Relaxed structures from a DFT study of Cu substituting for Ni at the coincidence interface of NiAl(110) with bcc Ta(110)

They can include metastable forms and reference structures, such as a clean host or a free molecule. Learned potentials proposed many of the starting structures, and made any amorphous part.

A slab (Al48CuNi47Ta36), relaxed in r2SCAN with the first 21 atoms held:
132
Lattice="8.5906 0 0 2.8635 8.0993 0 0 0 36.48" pbc="T T F"
Ta 1.503 1.775 13.38
Ta 4.367 1.775 13.38
Ta 7.23 1.775 13.38
Ta 3.086 4.408 13.448
Ta 5.95 4.408 13.448
Ta 8.814 4.408 13.448
Ta 4.67 7.041 13.38
Ta 7.533 7.041 13.38
Ta 10.397 7.041 13.38
Ni 1.654 0.359 15.676
Ni 4.518 0.359 15.676
Ni 7.381 0.359 15.676
Al 3.048 2.416 15.734
Al 5.911 2.416 15.734
Al 8.775 2.416 15.734
Ni 1.654 4.408 15.704
Ni 4.518 4.408 15.704
Ni 7.382 4.408 15.704
Al 3.125 6.4 15.734
Al 5.989 6.4 15.734
Al 8.852 6.4 15.734
Cu 3.086 4.408 4.631
Ta 3.088 0.348 6.494
Ta 0.223 0.367 6.494
Ta 5.951 0.358 6.501
Ta 2.074 2.985 6.506
Ta 7.835 3.037 6.487
Ta 4.945 3.075 6.457
Ta 9.82 5.74 6.457
Ta 4.101 5.83 6.506
Ta 6.93 5.778 6.487
Ta 4.053 1.709 8.737
Ta 6.915 1.702 8.742
Ta 3.087 4.408 8.719
Ta 5.949 4.408 8.711
Ta 8.815 4.407 8.711
Ta 7.85 7.113 8.742
Ta 10.711 7.107 8.737
Ta 1.177 1.689 8.783
Ta 4.997 7.126 8.783
Ta 5.028 3.081 11.044
Ta 7.891 3.081 11.047
Ta 6.873 5.734 11.047
Ta 9.736 5.735 11.044
Ta 0.22 0.353 11.108
Ta 3.09 0.363 11.108
Ta 5.95 0.358 11.095
Ta 2.167 3.083 11.052
Ta 4.006 5.733 11.052
Al 0.223 0.358 17.729
Al 3.086 0.358 17.728
Al 5.95 0.358 17.728
Ni 1.644 2.361 17.745
Ni 4.508 2.361 17.745
Ni 7.372 2.361 17.743
Al 3.086 4.409 17.749
Al 5.95 4.409 17.749
Al 8.813 4.409 17.749
Ni 4.528 6.456 17.748
Ni 7.392 6.456 17.749
Ni 10.255 6.456 17.748
Ni 1.654 0.359 19.766
Ni 4.519 0.358 19.765
Ni 7.381 0.36 19.766
Al 3.084 2.384 19.768
Al 5.948 2.384 19.768
Al 8.81 2.385 19.768
Ni 1.654 4.41 19.774
Ni 4.518 4.409 19.775
Ni 7.382 4.409 19.774
Al 3.088 6.433 19.774
Al 5.953 6.433 19.774
Al 8.816 6.433 19.776
Al 0.224 0.359 21.792
Al 3.085 0.359 21.793
Al 5.95 0.358 21.794
Ni 1.655 2.382 21.788
Ni 4.517 2.378 21.787
Ni 7.381 2.38 21.792
Al 3.087 4.41 21.797
Al 5.949 4.41 21.797
Al 8.813 4.411 21.798
Ni 4.519 6.438 21.801
Ni 7.38 6.44 21.805
Ni 10.247 6.435 21.805
Ni 1.653 0.363 23.815
Ni 4.513 0.359 23.818
Ni 7.388 0.358 23.811
Al 3.086 2.385 23.815
Al 5.95 2.382 23.815
Al 8.813 2.388 23.815
Ni 1.66 4.41 23.825
Ni 4.519 4.407 23.823
Ni 7.375 4.411 23.818
Al 3.097 6.433 23.835
Al 5.939 6.434 23.835
Al 8.814 6.434 23.833
Al 0.225 0.361 25.837
Al 3.084 0.358 25.841
Al 5.951 0.355 25.826
Ni 1.654 2.39 25.848
Ni 4.518 2.378 25.847
Ni 7.382 2.384 25.849
Al 3.088 4.411 25.845
Al 5.948 4.408 25.84
Al 8.813 4.414 25.83
Ni 4.518 6.434 25.925
Ni 7.356 6.429 25.865
Ni 10.27 6.44 25.865
Ni 7.38 0.345 27.834
Ni 1.651 0.372 27.837
Ni 4.527 0.359 27.84
Ni 1.646 4.41 27.844
Ni 4.522 4.397 27.84
Ni 7.384 4.424 27.838
Al 8.813 6.435 27.828
Al 3.086 2.384 27.87
Al 5.956 2.378 27.864
Al 8.807 2.391 27.864
Al 3.121 6.427 27.972
Al 5.915 6.442 27.972
Ni 1.637 2.307 29.789
Ni 7.381 2.385 29.778
Ni 4.536 2.463 29.789
Ni 7.472 6.437 29.765
Ni 10.155 6.432 29.765
Al 0.183 0.336 29.916
Al 3.138 0.369 29.917
Al 3.034 4.401 29.918
Al 5.989 4.434 29.918
Al 5.942 0.39 29.99
Al 8.821 4.38 29.991
